Computed values

Calculations on trigonal intermetallic Y2Rh3In in No. 164 with r²SCAN yield an In 5p orbital occupancy per atom of 2.1 and an occupied In 5p band center relative to the Fermi level of -3.27 eV.
Calculations on rhombohedral U4C2N in No. 166 with r²SCAN yield a N 2p orbital occupancy per atom of 3.8 and an occupied N 2p band center relative to the Fermi level of -3.73 eV.